Computed values

Formula	Case	Theory	Remark	Result
the gas-phase reaction SbH2Ph → SbH2 + Ph	-	r²SCAN-D4//PBE0-D3(BJ)	not checked against measurements	bond dissociation enthalpy at 298 K 251.5 kJ mol⁻¹
gas-phase reaction GeF2(OH)2 → GeF2(OH) + OH	-	r²SCAN-D4//PBE0-D3(BJ)	not checked against measurements	bond dissociation enthalpy at 298 K 415.3 kJ mol⁻¹
gas-phase reaction GeH3F → GeH2F + H	-	r²SCAN-D4//PBE0-D3(BJ)	-	bond dissociation enthalpy at 298 K 340.9 kJ mol⁻¹
gas-phase reaction Ca(dmae)2 → Ca(dmae) + dmae	dmae: 2-dimethylaminoethoxo	ωB97M-V//PBE0-D3(BJ)	not checked against measurements	bond dissociation enthalpy at 298 K 463.8 kJ mol⁻¹; free energy change ΔG for the reaction at 298 K, 1 bar 404 kJ mol⁻¹; free energy change ΔG for the reaction at 500 K, 1 bar 360 kJ mol⁻¹; free energy change ΔG for the reaction at 700 K, 1 bar 316 kJ mol⁻¹